We ran LDA on PuPb [#65] and found that its net magnetic moment μ is 2.9 Bohr magnetons per atom.
When LaNiO4 [P-1] is calculated with MS-PBEl, the net magnetic moment μ is 0.2 Bohr magnetons per atom.
When Mn2FePt9 [#164] is calculated with PBEsol+SOC, the net magnetic moment μ is 1.1 Bohr magnetons per atom.
When UPdSb2 [P4/nmm] is calculated with LDA (VWN), the net magnetic moment μ is 0.0 Bohr magnetons per atom.
When CsOsF6 [#166] is calculated with LDA, the net magnetic moment μ is 0.4 Bohr magnetons per atom.
When ReMo3S7Se [#156] is calculated with r²SCAN+D3(BJ), the net magnetic moment μ is 0.1 Bohr magnetons per atom.
We ran WC on IrCoAl2 [#123] (cell parameters taken from IrCoGa2) and found that its net magnetic moment μ is 0.1 Bohr magnetons per atom.
We ran PBEsol on VPSe [#71] (+0.75% biaxial strain parallel to (001)) and found that its net magnetic moment μ is 0.1 Bohr magnetons per atom.